DFT results

When Cu2 Mg1 S1 Si1 Te3 in Pc is calculated with HSE, the calculated band gap is 1.79 eV.
When a (101̄1)-oriented surface of Ga2 Gd1 in P6/mmm (10.8 Å slab) is calculated with HSEsol, the calculated band gap is 0.00 eV.
When F1 H3 K2 Mg1 in Immm is calculated with HISS, the calculated band gap is 5.16 eV.
When Sb6 Se1 Sn3 Te11 in Cm is calculated with LDA, the calculated band gap is 0.28 eV.
When As2 Mg2 Pt5 in P4/mmm is calculated with LAK (remark: doubtful: it relaxed to a cell whose proportions differ from the given one's by over 8%), the calculated band gap is 0.00 eV.
We ran HISS on the (010) surface of Zr2TiN2 in C2/m (9.2 Å film) and found that its calculated band gap is 0.00 eV.
When Ba2 Bi1 Ir1 O6 in P1̄ is calculated with GGA-PBEsol, the calculated band gap is 0.00 eV.
We ran HSE on Ni1 O2 S1 Sr1 in Cmcm and found that its calculated band gap is 0.75 eV.